Compound	Space group	System	Method	Mean atomic volume [Å³ per atom]
SnGe3Br8	P-6m2	-3% biaxial strain in the (0001) plane	rev-vdW-DF2	31.1